Calculated properties

Compound; Symmetry; Case; Functional; Remark; Result
NiCp2 adsorbed on amorphous Al2O3 with 7.2 OH per nm²; -; intact molecule, surface coverage 0.90 nm^-2; r2SCAN+rVV10; "one small patch, and a learned potential made the glass; the surface is metastable, as it has a lower form"; "surface preparation energy (distortion to the adsorption geometry) 0.04 eV; E(adsorbate in adsorbed geometry) − E(relaxed free adsorbate) 0.02 eV; interaction energy between the distorted adsorbate and distorted surface -0.91 eV; adsorption energy contribution from nonlocal vdW correlation -0.50 eV"
gaseous Co(dmamp)3; -; dmamp: 1-dimethylamino-2-methyl-2-propoxo; ωB97M-V//PBE0-D3(BJ); a ground state's spin is unsure; "ΔE_T–Q (E_triplet − E_quintet) 7.5 kJ mol⁻¹; energy of the broken-symmetry singlet relative to the quintet 57.3 kJ/mol"
hydroxylated m-HfO2(-111) surface (OH coverage: 2.3 nm⁻² terminal, 2.3 nm⁻² bridging); -; "band of the bend of OH bonded to two Hf (mixed with the bend of CH bonded to two C; the higher in wavenumber of 2 such; one mode per cell) at the reacting site after the step OH* + aniline → NHPh* + H2O, simulation cell of 1.3 nm²"; r2SCAN+rVV10; "not checked against measurements; the product may have lower forms"; surface-normal component of the infrared intensity per cell 12 km/mol
ScSi; Cmcm; off-center N on Si's site; r2SCAN + defect scattering theory; not checked against measurements; "Δρ_0,avg/c in the dilute limit 57.1 μΩ cm per at.%; residual resistivity increase per at.% of defects along [100], dilute limit 88.0 μΩ cm per at.%; dilute-limit defect resistivity per at.% for current along b 68.4 μΩ cm per at.%; residual resistivity increase per at.% of defects along [001], dilute limit 15.1 μΩ cm per at.%"
layered hexagonal (held flat) AlN with In on 33.3% of the cation sites; -; clamped to the wurtzite phase's (0001) plane at +1% biaxial strain, one quasi-random Al32In16N48 cell; DFT-PBEsol; not checked against measurements; "cell parameter a 3.279 Å; c-axis length 4.818 Å"
isolated Hf atom on substrate-free 1T-ZrS2 single layer with a cross-layer S vacancy pair on nearest-neighbour top and bottom sites; -; -; rev-vdW-DF2 on r2SCAN+rVV10 geometries; "the same calculation in r2SCAN+rVV10 missed its lab check; includes a lasting relaxation of the sheet; the empty opening is metastable"; "energy of the transition state for crossing the sheet, with the free atom as zero -4.14 eV; transition-state energy for passing through the sheet, relative to an adatom on the pristine sheet 1.47 eV"
wurtzite Al0.67Sc0.33N with Lu on 16.7% of the cation sites; -; stress-free, one quasi-random Al24Sc16Lu8N48 cell; r2SCAN+rVV10; -; "unit-cell volume per cation site 24.68 Å^3; c/a ratio 1.464; mean wurtzite u value 0.4100"
Sr adatom on porous free-standing graphene lacking one six-atom ring, with 6 in-plane O atoms taking the place of the rim atoms; -; -; rev-vdW-DF2 on r2SCAN+rVV10 geometries; the same calculation in r2SCAN+rVV10 missed its lab check; "binding energy at the most stable site, relative to the free atom (positive = bound) 2.19 eV; energy of the lowest-energy site referenced to the adatom on the pristine sheet -1.26 eV"